{"compound": "W2MoTe6", "space_group": "P-6m2", "method": "rev-vdW-DF2", "remark": "doubtful", "hole mass (harmonic mean over directions) [m_e]": 0.563}
{"compound": "NbPd8Ti", "space_group": "P4/m, tetragonal", "system": "under 2 GPa pressure", "method": "LDA", "density of states within about 0.2 eV of the Fermi level [states/eV per atom]": 0.915}
{"compound": "Ge2Mo2NbSi4", "space_group": "Fmm2, orthorhombic", "method": "HSE06", "density of states within about 0.2 eV of the Fermi level [states/eV per atom]": 0.265}
{"compound": "Au4Cd3Nb", "space_group": "P4/mmm, tetragonal", "method": "PBEsol", "elastic constant C33 [GPa]": 156.2, "elastic constant C44 [GPa]": 51.27, "Poisson's ratio (Hill average)": 0.392, "longitudinal speed of sound in a polycrystal [km/s]": 3.514, "transverse speed of sound in a polycrystal [km/s]": 1.483, "elastic Debye temperature [K]": 191.0}
{"compound": "CuSnZr", "space_group": "Pnma, orthorhombic", "method": "PBEsol", "density of states within about 0.4 eV of the Fermi level [states/eV per atom]": 0.449}
{"compound": "ordered In0.8Al0.2As0.2Sb0.8", "space_group": "R3m, rhombohedral", "method": "r2SCAN", "volume [Å³ per atom]": 33}
{"compound": "V3NbRu2", "space_group": "P4/mmm", "system": "on the lattice of V3NbFe2", "method": "LDA", "density of states within about 0.2 eV of the Fermi level [states/eV per atom]": 0.965}
{"compound": "BaEu4Y4", "space_group": "I4/mmm", "method": "PET-OMat-S (machine-learned potential)", "shear modulus (Hill average) [GPa]": 11.58, "Young's modulus (Hill average) [GPa]": 29.23, "elastic constant C11 [GPa]": 39.44, "elastic constant C12 [GPa]": 3.53, "elastic constant C13 [GPa]": 17.33, "elastic constant C33 [GPa]": 29.53}
{"compound": "β1-AlCu3", "system": "under uniaxial strain of +1% in the [111] direction, other dimensions fixed", "method": "SCAN", "density of states within about 0.2 eV of the Fermi level [states/eV per atom]": 0.257, "mean Fermi velocity [10⁵ m/s]": 12.20}
{"compound": "BiBr6Cs2In", "space_group": "Fm-3m, cubic", "system": "+2% biaxial strain in (001), no Poisson relaxation", "method": "GW (G₀W₀@r²SCAN)", "theoretical band gap [eV]": 2.2}
{"compound": "ordered ZnS0.25Se0.25Te0.5", "space_group": "I-42m, tetragonal", "method": "Stillinger-Weber (force field)", "remark": "without LO-TO splitting", "highest zone-center phonon frequency [cm⁻¹]": 410}
{"compound": "4H-Ag", "system": "uniaxially strained by -3% along [0001]", "method": "PBEsol", "theoretical band gap [eV]": 0.0, "experiment": "unstrained Ag (Fm-3m): band gap = 0 eV (a metal, no gap)"}